Calculated properties

Ta3Si (No. 82) | SevenNet-0 (machine-learned potential) | ΔH_f: -0.5 eV per atom; vs expt.: Ta3Si (P42/n): formation enthalpy = -37 kcal/mol (298 K)
Sn2TiSe6 (No. 162) | LDA (remark: doubtful: it includes the strain energy of another functional's geometry) | ΔH_f: -0.5 eV per atom
Be3Se2S (No. 12) | LDA | ΔH_f: -0.8 eV per atom
ordered Zr0.25Ti0.75Se2 (No. 166) | LDA (remark: doubtful: it includes the strain energy of another functional's geometry) | ΔH_f: -1.2 eV per atom
ordered Ta0.25Nb0.75Co2Ga (No. 221) | BEEF-vdW (remark: doubtful: it includes the strain energy of another functional's geometry) | ΔH_f: -0.3 eV per atom
ZrNb5Au2 (No. 115) | r²SCAN | ΔH_f: -0.2 eV per atom
Ga4AlN2P3 (No. 160) | SCAN+rVV10 (remark: doubtful: it includes the strain energy of another functional's geometry) | ΔH_f: -0.4 eV per atom
La2AgAs (No. 63) | HSE (remark: doubtful: it includes the strain energy of another functional's geometry) | ΔH_f: -1.0 eV per atom